Calculated properties

tetragonal CuO (P42/mmc, tetragonal)
functional: LDA (VWN)
density of electronic states g(E) within roughly 0.4 eV on either side of the Fermi level: 0.577 states/eV per atom

orthorhombic Mg4AlInB12 (Immm, orthorhombic)
functional: DFT (PBEsol)
density of electronic states g(E) within roughly 0.4 eV on either side of the Fermi level: 0.167 states/eV per atom
Mg2AlB6–Mg2InB6 mixing energy (P6/mmm endmembers as reference): 25.84 meV per atom

khatyrkite (Al2Cu), V_Cu⁰, 24-atom supercell
functional: DFT-LDA
density of electronic states g(E) within roughly 0.4 eV on either side of the Fermi level: 0.356 states/eV per atom

tetragonal IrRhAl4 (I4/mmm, tetragonal), Ni_Rh, 1 in every 4 substituted
functional: DFT (PBE)
density of electronic states g(E) within roughly 0.4 eV on either side of the Fermi level: 0.383 states/eV per atom

tetragonal HfZrNb2O8 (I-42m, tetragonal), Hf_i⁰, 24-atom supercell
functional: DFT (PBEsol)
density of electronic states g(E) within roughly 0.4 eV on either side of the Fermi level: 0.244 states/eV per atom

trigonal HfTiS2Se2 (P-3m1, trigonal), Ta_Hf, 1 in every 4 substituted
functional: DFT (PBE)
remark: doubtful
density of electronic states g(E) within roughly 0.4 eV on either side of the Fermi level: 0.296 states/eV per atom

hexagonal NbWS2Se2 (P-6m2, hexagonal), Nb_W⁰, 24-atom supercell
functional: GFN1-xTB (tight binding)
density of electronic states g(E) within roughly 0.4 eV on either side of the Fermi level: 0.768 states/eV per atom

monoclinic NbSnTe4 (P2/m, monoclinic), Bi_Sn, 1 in every 4 substituted
functional: r²SCAN+D3(BJ)-ATM
density of electronic states g(E) within roughly 0.4 eV on either side of the Fermi level: 0.436 states/eV per atom

rhombohedral FeCoSi4 (R-3m, rhombohedral)
functional: DFT (PBEsol)
density of electronic states g(E) within roughly 0.4 eV on either side of the Fermi level: 0.574 states/eV per atom

trigonal CdGeN2 (P3m1, trigonal)
functional: DFT (PBE)
remark: doubtful
density of electronic states g(E) within roughly 0.4 eV on either side of the Fermi level: 0.117 states/eV per atom

tetragonal CoZnO2 (P-4m2, tetragonal), Co_Zn⁰, 32-atom supercell
functional: r2SCAN meta-GGA
density of electronic states g(E) within roughly 0.4 eV on either side of the Fermi level: 0.041 states/eV per atom
spin polarization near the Fermi level: 5.57 %
net spin magnetization integrated over the cell: 3.001 Bohr magnetons
max. atomic spin moment m_s: 2.315 Bohr magnetons

SrPtAs (P63/mmc)
functional: PW91
density of electronic states g(E) within roughly 0.4 eV on either side of the Fermi level: 0.550 states/eV per atom

monoclinic Ti4Ni4Ge2PtSi (Pm, monoclinic)
functional: DFT (PBEsol)
density of electronic states g(E) within roughly 0.4 eV on either side of the Fermi level: 0.732 states/eV per atom
Ti2Ni2GeSi–Ti2Ni2GePt mixing energy (Pmn21 endmembers as reference): 0.121 meV per atom

Ni4AgCuSn2 (P4/mmm), Sb substituting for Sn (14-fold site), 12.5% Sb
functional: DFT (PBE)
density of electronic states g(E) within roughly 0.4 eV on either side of the Fermi level: 0.585 states/eV per atom

hexagonal In7Bi (P-6m2, hexagonal), Pb_In (site 3 of 3), with 14.3% lead
functional: DFT (PBEsol)
remark: doubtful: the k-mesh, or the interpolation on it, may be too coarse
density of electronic states g(E) within roughly 0.4 eV on either side of the Fermi level: 0.501 states/eV per atom

WMoC2 (Pmm2), P substituting for C (next to 4 Mo and 2 W), 12.5% P
functional: DFT (PBEsol)
density of electronic states g(E) within roughly 0.4 eV on either side of the Fermi level: 0.190 states/eV per atom

trigonal Cu3Zr2Zn (P-3m1, trigonal)
functional: r2SCAN meta-GGA
density of electronic states g(E) within roughly 0.4 eV on either side of the Fermi level: 0.590 states/eV per atom

trigonal SbTe2 (P-3m1, trigonal), Si_Sb, 1 in every 9 substituted
functional: DFT-LDA
density of electronic states g(E) within roughly 0.4 eV on either side of the Fermi level: 0.594 states/eV per atom

monoclinic Ir4Ni4Ge3Si5 (Pm, monoclinic)
functional: r2SCAN meta-GGA
density of electronic states g(E) within roughly 0.4 eV on either side of the Fermi level: 0.301 states/eV per atom

IrO2 (P42/mnm), Cl substituting for O, 1 in 16
functional: DFT (PBE)
density of electronic states g(E) within roughly 0.4 eV on either side of the Fermi level: 0.477 states/eV per atom

orthorhombic IrMoO5 (Amm2, orthorhombic), V_O⁰ (next to 1 Ir and 2 Mo), 28-atom supercell
functional: DFT (PBE)
density of electronic states g(E) within roughly 0.4 eV on either side of the Fermi level: 0.308 states/eV per atom

SnAu2Ag4In5 (Cm)
functional: r2SCAN meta-GGA
density of electronic states g(E) within roughly 0.4 eV on either side of the Fermi level: 0.303 states/eV per atom

hexagonal TiMoS4 (P-6m2, hexagonal), In_Ti, 1 in every 4 substituted
functional: optB88-vdW
density of electronic states g(E) within roughly 0.4 eV on either side of the Fermi level: 0.248 states/eV per atom

hexagonal TiMoSe4 (P-6m2, hexagonal), I_Se (next to 3 Mo), 1 in every 16 substituted
functional: rev-vdW-DF2
density of electronic states g(E) within roughly 0.4 eV on either side of the Fermi level: 0.274 states/eV per atom